Calculated properties

| compound | case | method | remark | result |
|---|---|---|---|---|
| SiH4* → SiH3* + H* on δ-Ni2Si(100) (b < a < c), Ni-terminated, 5.7 Cl nm⁻² precoverage | in-plane cell area 1.05 nm² | optB88-vdW//rev-vdW-DF2 | the same calculation in rev-vdW-DF2 missed its lab check on clean surfaces' barriers | activation energy (Ea) relative to the adsorbed reactant state 0.43 eV; Ea,rev (from separately adsorbed products) 0.55 eV; transition-state energy referenced to the vapor-phase reactant -0.89 eV; TS energy shift, covered minus clean surface, gas-referenced 0.57 eV |
| reaction Cu(CH3CH(CH2)CH3)* → Cu(CH3C(CH2)CH3)* + H* on Al/Cu-terminated θ-CuAl2(101) | - | r2SCAN+rVV10//rev-vdW-DF2 | the same calculation in rev-vdW-DF2 missed its lab check; a bond is so stretched that an adsorbate may be little more than its pieces | activation energy (Ea) relative to the adsorbed reactant state 0.89 eV |
| Ru(PF3)4(a) → Ru(PF3)3(a) + PF3(a), RuAl(110), Al/Ru termination | - | rev-vdW-DF2 | this method missed its lab check | activation energy (Ea) relative to the adsorbed reactant state 0.46 eV |
| elementary step IrCl3* → IrCl2* + Cl* on the I-precovered (8.3 per nm²) Si-terminated IrSi(011) surface, axes b < a < c | in-plane cell area 1.57 nm² | rev-vdW-DF2 | this method missed its lab check on clean surfaces' barriers; the layer rearranges into a higher form than its reference, and a lower one may exist; it may split as it lands; only an estimate, as no saddle converged | activation energy (Ea) relative to the adsorbed reactant state 0.22 eV |
| reaction AlH(acac)* → Al(acac)* + H* on Al-terminated Ni2Al3(10-11) | acac: acetylacetonate | rev-vdW-DF2 | this method missed its lab check; an earlier saddle may be higher | activation energy (Ea) relative to the adsorbed reactant state 0.59 eV |
| reaction HCOOH* → HCOO* + H* on Ru(10-15) precovered with 1.2 DMBD per nm² | 1.69 nm² cell, dmbd: 2,3-dimethylbutadiene | rev-vdW-DF2 | this method missed its lab check on clean surfaces' barriers; an adsorbed state may be short-lived | activation energy (Ea) relative to the adsorbed reactant state 0.46 eV |
| *CHCHCCHC → *CHCHCCC + *H on the Co/Si-terminated CoSi2(110) facet | - | rev-vdW-DF2 | this method missed its lab check | activation energy (Ea) relative to the adsorbed reactant state 1.10 eV |
| elementary step CCHC(O)O* + * → CHC* + CO2* on Pt(111) | - | optB88-vdW//rev-vdW-DF2 | the same calculation in rev-vdW-DF2 missed its lab check | activation energy (Ea) relative to the adsorbed reactant state 0.98 eV |
| elementary step RhCl(PF3)* + * → RhCl* + PF3* on Rh(100) | - | optB88-vdW//rev-vdW-DF2 | the same calculation in rev-vdW-DF2 missed its lab check; an earlier saddle may be higher | activation energy (Ea) relative to the adsorbed reactant state 0.14 eV |
| AlI3* → AlI2* + I* on Al/Ir-terminated IrAl(110) with 2.9 preadsorbed PF3 per nm² | in-plane cell area 1.02 nm² | optB88-vdW//rev-vdW-DF2 | the same calculation in rev-vdW-DF2 missed its lab check on clean surfaces' barriers; an adsorbed state may be short-lived; the saddle has no imaginary mode on a rigid slab; the layer rearranges into a higher form than its reference, and a lower one may exist | activation energy (Ea) relative to the adsorbed reactant state 0.08 eV |
| CH3OH(ad) → CH3O(ad) + H(ad) on EtCp/Mo(110) (EtCp precoverage 2.3 × 10¹⁴ cm⁻²) | in-plane cell area 1.75 nm² | r2SCAN+rVV10//rev-vdW-DF2 | the same calculation in rev-vdW-DF2 missed its lab check on clean surfaces' barriers | activation energy (Ea) relative to the adsorbed reactant state 0.34 eV; Ea,rev (from separately adsorbed products) 2.08 eV; transition-state energy referenced to the vapor-phase reactant -0.20 eV |
| Si3H8* → SiH3SiH2* + SiH3* on silicon-terminated tetragonal MoSi2(112) with 4.0 preadsorbed N(CH3)2/nm² | in-plane cell area 1.24 nm² | optB88-vdW//rev-vdW-DF2 | the same calculation in rev-vdW-DF2 missed its lab check on clean surfaces' barriers; only an estimate, as no saddle converged | activation energy (Ea) relative to the adsorbed reactant state 1.71 eV; transition-state energy referenced to the vapor-phase reactant 1.10 eV; TS energy shift, covered minus clean surface, gas-referenced 1.11 eV |
| surface reaction TaNI3(ads) → TaI3(ads) + N(ads) on ε-TaN(10-11) with N termination | - | RPBE//rev-vdW-DF2 | - | activation energy (Ea) relative to the adsorbed reactant state 2.65 eV |
| the reaction AlH3(N(CH3)3)* → AlH3* + N(CH3)3* on Al/Sc-terminated Al3Sc(111) precovered with 3.4 N(CH3)2 per nm² | 1.16 nm² cell | rev-vdW-DF2 | this method missed its lab check on clean surfaces' barriers; the layer rearranges into a higher form than its reference, and a lower one may exist; an adsorbed state may be short-lived; only an estimate, as no saddle converged | activation energy (Ea) relative to the adsorbed reactant state 0.46 eV |
| the reaction chd* → cyclo[CH2CHCHCHCHCH]* + H* on Ir(111) precovered with 6.8 Cl per nm² | 1.03 nm² cell, chd: 1,3-cyclohexadiene | r2SCAN+rVV10//rev-vdW-DF2 | the same calculation in rev-vdW-DF2 missed its lab check on clean surfaces' barriers; the barrier may be too high, as the path starts above the reactants' lowest state; the layer rearranges into a higher form than its reference, and a lower one may exist | activation energy (Ea) relative to the adsorbed reactant state 0.57 eV; TS energy shift, covered minus clean surface, gas-referenced 1.51 eV |
| reaction Ni(CH2CHCH2)(Cp)* → Ni(CH2CHCH2)* + (Cp)* on Si-terminated NiSi2(111) precovered with 5.2 CH3 per nm² | in-plane cell area 1.15 nm² | rev-vdW-DF2 | this method missed its lab check on clean surfaces' barriers; DFT didn't follow the whole path | activation energy (Ea) relative to the adsorbed reactant state 0.73 eV; transition-state energy referenced to the vapor-phase reactant 0.01 eV |
| CH2NH(ads) → CH2N(ads) + H(ads) on Al/Cu-terminated η2-CuAl(001) in the b < c < a axis setting | - | r2SCAN+rVV10//rev-vdW-DF2 | the same calculation in rev-vdW-DF2 missed its lab check | activation energy (Ea) relative to the adsorbed reactant state 2.03 eV; transition-state energy referenced to the vapor-phase reactant -0.17 eV |
| reaction Al(CH3)3* → Al(CH3)2* + CH3* on Al/Ni-terminated NiAl(110) precovered with 2.1 PF3 per nm² | in-plane cell area 0.94 nm² | RPBE//rev-vdW-DF2 | the reactant is unbound in this method, so this means little | activation energy (Ea) relative to the adsorbed reactant state 0.25 eV |
| Rh(CH2CHCH2)(CO)2* → Rh(CH2CHCH)(CO)2* + H* on Si-terminated RhSi(011) (MnP type, b < a < c) with 20.2 Rh nm⁻² preadsorbed | in-plane cell area 1.58 nm² | r2SCAN+rVV10//rev-vdW-DF2 | the same calculation in rev-vdW-DF2 missed its lab check on clean surfaces' barriers; an adsorbed state may be short-lived; it may split as it lands; the barrier may be too high, as the path starts above the reactants' lowest state | activation energy (Ea) relative to the adsorbed reactant state 0.94 eV |
| dissociation of adsorbed SiH4 into adsorbed SiH3 and H on Si/Ti-terminated C54 TiSi2(131) (a < b < c setting) | - | rev-vdW-DF2 | this method missed its lab check | activation energy (Ea) relative to the adsorbed reactant state 0.07 eV; transition-state energy referenced to the vapor-phase reactant -1.04 eV |
| CH2CCH(a) → CH2(a) + CHC(a), HfN(100), Hf/N termination | - | rev-vdW-DF2 | this method missed its lab check | activation energy (Ea) relative to the adsorbed reactant state 1.35 eV |
| cleavage of SiH3CH3* into SiH2CH3* and H* on the (100) face of Co/Si-terminated CoSi predosed with 1.3 iPr-amd per square nanometre | 1.56 nm² cell, iPr-amd: N,N'-diisopropylacetamidinate | r2SCAN+rVV10//rev-vdW-DF2 | the same calculation in rev-vdW-DF2 missed its lab check on clean surfaces' barriers; it may split as it lands; the slab's lower magnetic state isn't used | activation energy (Ea) relative to the adsorbed reactant state 0.21 eV |
| cyclo[CCCHCHCHCH]* → CCHCHCHCHC* on Si-terminated Mo5Si3(110) | - | rev-vdW-DF2 | this method missed its lab check | activation energy (Ea) relative to the adsorbed reactant state 1.52 eV |
| Si3H8* → SiH3SiH2* + SiH3* step on Si-terminated tetragonal-phase WSi2(112) at an F pre-coverage of 14.5 nm⁻² | in-plane cell area 1.24 nm² | r2SCAN+rVV10//rev-vdW-DF2 | the same calculation in rev-vdW-DF2 missed its lab check on clean surfaces' barriers; the surface itself rearranges; the layer rearranges into a lower form than its reference; the layer has a lower arrangement that the search missed; counts from the reactant's rearranged layer; may include a further rebuilding of the surface; a lower path may have been missed; only an estimate, as no saddle converged | activation energy (Ea) relative to the adsorbed reactant state 2.51 eV |
| *CH3NCH → *CH3NC + *H over Ni(111) | - | r2SCAN+rVV10//rev-vdW-DF2 | the same calculation in rev-vdW-DF2 missed its lab check | activation energy (Ea) relative to the adsorbed reactant state 0.74 eV |
| the reaction SiBrI2* → SiI2* + Br* on Si-terminated HfSi(210) (axes b < c < a) | - | rev-vdW-DF2 | this method missed its lab check; the saddle is mainly another motion than the bond's breaking; further bonds break past the saddle | activation energy (Ea) relative to the adsorbed reactant state 0.05 eV |
| H2O* → OH* + H* on a RuSi(110) slab (CsCl type, Ru/Si-terminated) with a preadsorbed O coverage of 13.4 nm⁻² | in-plane cell area 0.97 nm² | optB88-vdW//rev-vdW-DF2 | the same calculation in rev-vdW-DF2 missed its lab check on clean surfaces' barriers; the surface itself rearranges; the layer has a lower arrangement that the search missed; the layer rearranges into a higher form than its reference, and a lower one may exist; may include a further rebuilding of the surface | activation energy (Ea) relative to the adsorbed reactant state 1.11 eV |